Simulation summary

TlRbGeO₂S (#2)
functional: r2SCAN
electron effective mass at 13° from [111]: 1.6 m0
electron effective mass at 18° from the normal to the bc plane: 1.8 m0
electron effective mass at 15° from [011̄]: 3.1 m0

EuBaI₂F₂ (#99)
functional: r²SCAN+rVV10
ab-plane effective electron mass: 0.46 m0
electron effective mass along [001]: 0.73 m0

CaB₂S₃O₁₃ (#11)
functional: r2SCAN
effective mass mn* for electrons 6° away from the c axis: 0.55 m0
electron effective mass at 6° from the normal to the bc plane: 0.63 m0
electron effective mass me* along the b direction: 0.79 m0

NiO2 (R-3m)
functional: r²SCAN+U+rVV10
ab-plane effective electron mass: 0.84 m0
electron effective mass along [001]: 1.3 m0

Ti₄Sc₂Ba₆O₁₇ (#194)
functional: r2SCAN
ab-plane effective electron mass: 2.1 m0
electron effective mass along [001]: 34 m0

Sn₂PbRb₂Se₄ (#12)
functional: r²SCAN+rVV10
electron effective mass me* along the b direction: 0.22 m0
electron effective mass at 10° from the normal to the bc plane: 0.46 m0
effective mass mn* for electrons 10° away from the c axis: 0.86 m0

MnEuKO₃ (#63)
functional: r²SCAN+U
electron effective mass along [001]: 4.5 m0
electron effective mass along the a axis: 21 m0

KMnCO₃F (#188)
functional: r²SCAN+U
ab-plane effective electron mass: 0.60 m0
electron effective mass along [001]: 0.58 m0

K2NaFeO3 (Cmme)
functional: r²SCAN+U
electron effective mass along the a axis: 0.51 m0
electron effective mass along [001]: 0.67 m0
electron effective mass me* along the b direction: 0.73 m0

C₁₂H₉BrClN₃O₃ (#9)
functional: r²SCAN+rVV10
electron effective mass at 7° from the normal to the bc plane: 8.0 m0
effective mass mn* for electrons 7° away from the c axis: 16 m0

C₆H₄Cu₂N₄S₂ (#14)
functional: r²SCAN+rVV10
electron effective mass in a direction tilted 2 degrees from the a axis: 2.0 m0
electron effective mass me* along the b direction: 18 m0
electron m* at 2° relative to the a–b plane normal: 38 m0

TiBaNa₂O₄ (#121)
functional: r2SCAN
ab-plane effective electron mass: 0.64 m0
electron effective mass along [001]: 0.87 m0

Pu₂Br₃F₂ (#12)
functional: r²SCAN+rVV10
electron effective mass at 24° from [101]: 6.0 m0
electron effective mass me* along the b direction: 24 m0

Os₂Cs₄OCl₁₀ (#61)
functional: r²SCAN+rVV10
electron effective mass me* along the b direction: 18 m0
electron effective mass along the a axis: 21 m0

C₇H₈O₉PbS (#2)
functional: r²SCAN+rVV10
effective electron mass along a direction 22° from [010]: 5.2 m0
electron effective mass at 21° from [111̄]: 5.7 m0
electron effective mass at 7° from [11̄1]: 8.5 m0

Tl₃AsS₃ (#160)
functional: r²SCAN+rVV10
ab-plane effective electron mass: 0.45 m0
electron effective mass along [001]: 0.39 m0